| crystal | symmetry | system | functional | remark | result |
|---|---|---|---|---|---|
| Ni₂LiSi | No. 225 | (110) facet, 9.7 Å thin film | r²SCAN | - | nearest-neighbor distance averaged over all atoms 2.337 Å; slab thickness between the outermost nuclei 9.074 Å; smallest interatomic separation 2.267 Å |
| PtNiAl2 | - | (110) film, about 8 Å thick, with Fe for the outermost Al | GGA-PBEsol | - | magnetization M 0.90 μ_B/atom |
| Pt2Ni2GeSi | P4mm | Pd substituting for Ni, 1 in 8 | OFR2 | - | electronic density of states near the Fermi level (within about 0.4 eV) 0.218 states/eV per atom |
| WTi2SiC4 | P3m1 | (11-20) surface, 6.5 Å film | HSE | - | computed lowest direct bandgap 0.664 eV |
| Cu₃AsS₄ | No. 121 | Cd-for-As substitution, 1 in every 4 substituted | optB88-vdW | doubtful: it includes the strain energy of another functional's geometry | ΔE_sub -0.76 eV |
| La2PTe | R3m | - | PET-OMat-S (machine-learned potential) | - | GH 32.21 GPa; Young's modulus E in the Hill approximation 81.84 GPa; elastic stiffness c11 90.65 GPa; elastic stiffness c12 35.90 GPa; elastic stiffness c13 43.85 GPa; elastic stiffness c33 110.9 GPa |
| SnTi₂Ba₃O₉ | No. 35 | neutral native O interstitial, 30-atom supercell, referenced to the pure elements | GGA-PBEsol | - | defect formation energy 1.52 eV |
| Al₃Cu₂Ag₃ | No. 156 | - | GGA-PBEsol | - | computed band gap 0.00 eV |
| Al₂NiCo₇Sc₂ | No. 35 | close dopant pair | HSE | doubtful: it includes the strain energy of another functional's geometry | energy of the pair relative to the two isolated defects 0.198 eV |
| ZnCuPdCa | No. 160 | (11-20) facet, 6.4 Å thin film | vdW-DF-C09 | - | work function Φ 3.51 eV |
| Sn₂Ni₃Zr₂ | No. 160 | (11-20) facet, 10.9 Å thin film | HSE | doubtful: it includes the strain energy of another functional's geometry | E_surf 1.81 J m⁻² |
| CuRuNb | No. 107 | (110) facet, 6.8 Å thin film | HSE | - | electronic density of states near the Fermi level (within about 0.2 eV) 0.491 states/eV per atom |
| Al₃Ga₂InAs₆ | No. 146 | Si-for-As substitution (site 2 of 4), 1 in every 24 substituted | rev-vdW-DF2 | doubtful: it includes the strain energy of another functional's geometry | ΔE_sub 1.74 eV |
| PdTiGe | No. 187 | - | r²SCAN | - | unit-cell edge length a 4.283 Å; unit-cell parameter c 2.903 Å; density ρ 8.171 g/cm3; nearest-neighbor distance averaged over all atoms 2.604 Å; smallest interatomic separation 2.473 Å |
| H₂P₂ZrO₆ | - | F-for-O substitution in a sheet, 1 in every 18 substituted | SevenNet-0+D3(BJ) (machine-learned potential) | - | ΔE_sub 0.20 eV |
| Pd₁₃Te₃ | No. 227 | Ni-for-Pd substitution (next to 1 Te), 1 in every 26 substituted | r²SCAN | - | ΔE_sub 0.60 eV |
| Zn₄Ni₅Ir | No. 123 | (101) facet, 5.2 Å thin film | r²SCAN | doubtful: the cells may differ in a second way, such as a distortion that only some of them made, so their differences needn't come from the stated change | E_surf 2.07 J m⁻² |
| Co₈Mn | No. 139 | - | r²SCAN | - | magnetization M 2.01 μ_B/atom |
| CoHfSi | No. 139 | (100) facet, 7.4 Å thin film | HSE | - | electronic density of states near the Fermi level (within about 0.2 eV) 0.309 states/eV per atom |
| TlNaFr₂Cl₆ | No. 225 | - | HSE | - | enthalpy of formation -1.57 eV atom⁻¹ |
| Ni₅CoRh₄ | No. 12 | (100) facet, 6.4 Å thin film | HSE | doubtful: the run may have ended in a false, metastable or unconverged electronic or spin state | magnetization M 1.26 μ_B/atom |
| WTa₂B₂ | No. 127 | (100) facet, 15.2 Å thin film | HSE | - | electronic density of states near the Fermi level (within about 0.2 eV) 0.286 states/eV per atom |
| β-indium(II) selenide | - | isolated sheet, 1L nanosheet | rev-vdW-DF2 | - | average electron effective mass 0.18 mₑ |
| SnTiS₃Se | No. 44 | - | PBEsol+DMFT | - | largest paramagnetic-state d-shell local moment at long times 0.049 μB; largest instantaneous d-shell moment m_inst 1.417 μB |
| SrCu2As2 | P4/nmm | - | r²SCAN | - | electronic density of states near the Fermi level (within about 0.2 eV) 0.341 states/eV per atom |
| Au₄Ca₂SO₇ | No. 1 | mid pair | r2SCAN+rVV10 | - | computed widest gap in the density of states around EF 1.684 eV; computed gap between the highest occupied and lowest unoccupied levels 1.684 eV |
| AuY₂Mg | No. 123 | (110) facet, 5.2 Å thin film | MACE-MPA-0 (machine-learned potential) | - | E_surf 0.84 J m⁻² |
| ordered TiS₀.₅Te₁.₅ | No. 6 | isolated sheet, 2 ML | rVV10 | - | cleavage energy 0.43 J m⁻² |
| AuMg₇C₁₂ | No. 1 | mid pair | r2SCAN+rVV10 | - | computed gap between the highest occupied and lowest unoccupied levels 0.480 eV |
| Sn2GeSe4 | C2/m | - | r²SCAN | - | speed of sound (shear waves, polycrystal) 1.797 km s⁻¹; θD from the mean sound velocity 202.2 K |
| Ti₃NbO₈ | No. 12 | - | r²SCAN | - | unit-cell edge length a 9.320 Å; unit-cell edge length b 5.961 Å; unit-cell parameter c 4.660 Å |
| barium chromate(VI) (BaCrO₄) | No. 63 | (100) facet, 7.7 Å thin film | GGA-PBEsol | - | CBM depth below vacuum 4.38 eV |